With PBE+D4, we obtain for Zn4Se2STe [Pm] (+1.5% biaxial strain in the (010) plane) a hole mass (harmonic mean over directions) of 0.232 m_e. Calculations on Ti3SrBa2O9 [P4mm] (+3% biaxial strain in the (100) plane) with MACE-MPA-0 (machine-learned potential) yield a volume of 13.6 Å³/atom. Calculations on GeSi2C2Sn [Imm2] (-0.5% uniaxial strain along [010]) with DFT-r2SCAN yield a density of states within about 0.2 eV of the Fermi level of 0.224 states/eV per atom. With DFT-PBE, we obtain for a sheet of Sb4Se5S (+1.6% uniaxial strain in its plane, at right angles to a shortest lattice vector) a theoretical band gap of 0.99 eV. With PBE+D3(BJ), we obtain for ordered W0.75Mo0.25Se2 [Imm2] (-2.25% biaxial strain in the (010) plane, other dimensions held) (remark: doubtful) a hole mass (harmonic mean over directions) of 0.989 m_e. Calculations on Cd3Zn5 [Pmm2] (at 12 GPa) with AM05 yield a density of states within about 0.2 eV of the Fermi level of 0.224 states/eV per atom. With DFT-HSE06, we obtain for In2VCS [P-6m2] a net moment of 0.20 μB/atom. Calculations on Ga4AlP2As3 [R3m] (-2.25% biaxial strain in the (0001) plane, other dimensions held) with GFN1-xTB (tight binding) yield an energy relative to the unstrained cell of 11.70 meV/atom and a mean in-plane stress, positive in tension of -3.880 GPa. Calculations on RbAgBr2 [P-3m1] with DFT-PBEsol yield a hole mass (harmonic mean over directions) of 1.058 m_e. Calculations on InAlO3 [C2/m] with SevenNet-0 (machine-learned potential) (remark: without LO-TO splitting) yield a top optical phonon of 743 cm-1. Calculations on Nb2TaCN2 [P3m1] with MACE-MPA-0 (machine-learned potential) yield an energy of formation of -0.76 eV/atom. With DFT (LDA), we obtain for MoC [P3m1] a density of states within about 0.4 eV of the Fermi level of 0.442 states/eV per atom. With DFT-r2SCAN, we obtain for GeSe2 [P6222] a volume of 34.7 Å³/atom. Calculations on In2S3 [R-3c] (+0.8% biaxial strain in the (0001) plane) with DFT-PBE yield a lowest optical phonon at the zone centre (negative if imaginary) of 58.41 cm⁻¹. Calculations on PtNiGe2 [Pmn21] (+3% uniaxial strain along [001]) with SCAN (remark: doubtful: it includes the strain energy of another functional's geometry) yield an energy relative to the unstrained cell of 10.73 meV/atom. With PET-OMAD-S (machine-learned potential), we obtain for ordered HgS0.5Se0.5 [Cm] (remark: without LO-TO splitting) a top optical phonon of 259 cm-1.